The recoil ejection of Br from the surface of Br/Si(100) at a coverage of 6.8 nm⁻² (substrate initially bare with p(2×2) buckled dimers) (outermost Br coordinated to 1 Si of the surface, kicked straight out along the normal, lateral cell area 1.18 nm², 0 K) was studied in DFT-r2SCAN (remark: this method missed its lab check on differences between elements' cohesive energies), where its neutral Br removal energy at frozen geometry equals 3.53 eV.